DFT results

formula & symmetry & case & method & remark & result & measured \\
\hline
cuprostibite (Cu$_2$Sb) & - & +1.5% (001) biaxial strain, out-of-plane dimension fixed & PBE+rVV10L & - & density of states within about 0.2 eV of the Fermi level 0.327 states/eV per atom & - \\
RuNi$_3$CuAl$_5$ & P4mm & - & revTPSS & - & density of states within about 0.2 eV of the Fermi level 0.322 states/eV per atom & - \\
Mn$_2$Fe$_2$PtNi$_5$ & P4mm & ε_[001] = -0.5%, uniaxial & DFT-PBEsol & - & density of states within about 0.2 eV of the Fermi level 1.008 states/eV per atom; spin polarisation near the Fermi level -45.01 %; largest spin moment on one atom 3.365 μB & - \\
PbSi$_3$C$_3$Sn & P3m1 & ε$_{biax}$ = -0.8% in the (0001) plane & r2SCAN+rVV10 & doubtful: the k-mesh, or the interpolation on it, may be too coarse & density of states within about 0.2 eV of the Fermi level 0.172 states/eV per atom & - \\
Ni$_{2}$HfSrSb$_{2}$ & R3m & - & DFT-PBEsol & - & density of states within about 0.2 eV of the Fermi level 0.258 states/eV per atom & - \\
Hf$_4$SeS$_3$Te$_4$ & - & 2D sheet, in-plane strain: -1%, biaxial & DFT-PBE & - & density of states within about 0.2 eV of the Fermi level 0.215 states/eV per atom & - \\
Pt$_2$AuAg & P2/m & - & SCAN & - & density of states within about 0.2 eV of the Fermi level 0.466 states/eV per atom & - \\
WP & P$\bar{6}$m2 & at 10 gigapascals & DFT (LDA) & - & density of states within about 0.2 eV of the Fermi level 0.368 states/eV per atom; mean Fermi velocity 7.009 10⁵ m/s & - \\
Cu2Mn2AsSb & P4mm & -2.4% uniaxial strain along [001] & DFT (LDA) & not the ground state & density of states within about 0.2 eV of the Fermi level 0.549 states/eV per atom; spin polarisation near the Fermi level -39.03 %; largest spin moment on one atom 3.949 μB & - \\
hexagonal NiSe & - & at 7.5 gigapascals & DFT-PBEsol & - & density of states within about 0.2 eV of the Fermi level 0.591 states/eV per atom; mean Fermi velocity 4.373 10⁵ m/s & - \\
WReS$_6$ & P4/m & - & DFT-PBEsol & - & density of states within about 0.2 eV of the Fermi level 0.358 states/eV per atom & - \\
PtNi$_3$Si$_4$ & R3 & - & DFT-r2SCAN & - & density of states within about 0.2 eV of the Fermi level 0.351 states/eV per atom & - \\
CrFe4 & C2/m & - & DFT-PBEsol & - & density of states within about 0.2 eV of the Fermi level 0.868 states/eV per atom; spin polarisation near the Fermi level 29.71 %; largest spin moment on one atom 2.238 μB & - \\
simple cubic Sb & - & - & r2SCAN+D3(BJ) & doubtful & density of states within about 0.2 eV of the Fermi level 0.442 states/eV per atom & - \\
MoWN$_2$ & P$\bar{6}$m2 & ε$_{biax}$ = +0.8% in the (10$\bar{1}$0) plane & DFT-r2SCAN & - & density of states within about 0.2 eV of the Fermi level 0.531 states/eV per atom & - \\
Co$_2$Si & P6$_3$/mmc & at 6 gigapascals & DFT-PBEsol & - & density of states within about 0.2 eV of the Fermi level 0.854 states/eV per atom & - \\
Co3PtSi4 & R3 & - & WC & - & density of states within about 0.2 eV of the Fermi level 0.440 states/eV per atom & - \\
CaPb$_3$ & Pm$\bar{3}$m & - & DFT (LDA) & doubtful & density of states within about 0.2 eV of the Fermi level 0.384 states/eV per atom; mean Fermi velocity 4.788 10⁵ m/s & - \\
PtPbSTe & R3m & - & DFT-r2SCAN & - & density of states within about 0.2 eV of the Fermi level 0.392 states/eV per atom; mean Fermi velocity 6.860 10⁵ m/s & - \\
Nb$_2$CN & P4/nmm & ε_[001] = -2.4%, uniaxial & DFT-PBE & - & density of states within about 0.2 eV of the Fermi level 0.424 states/eV per atom; uniaxial stress, positive in tension -16.15 GPa & - \\
ZrNb2WN4 & Cm & - & DFT-PBE & - & density of states within about 0.2 eV of the Fermi level 0.280 states/eV per atom & - \\
B2 FeCo & Pm-3m & - & DFT-PBEsol & - & density of states within about 0.2 eV of the Fermi level 0.697 states/eV per atom; mean Fermi velocity 3.932 10⁵ m/s; spin polarisation near the Fermi level -54.28 %; largest spin moment on one atom 2.812 μB & ordered moment 2.9 μB (for Fe) \\
NiAs-type MoN & - & ε$_{biax}$ = +1.5% in the (10$\bar{1}$0) plane & DFT-PBE & - & density of states within about 0.2 eV of the Fermi level 0.506 states/eV per atom; mean Fermi velocity 6.566 10⁵ m/s; energy relative to the unstrained cell 9.806 meV/atom; mean in-plane stress, positive in tension 10.43 GPa & - \\
CSi$_3$ & C2 & - & DFT-PBE & - & density of states within about 0.2 eV of the Fermi level 0.254 states/eV per atom & - \\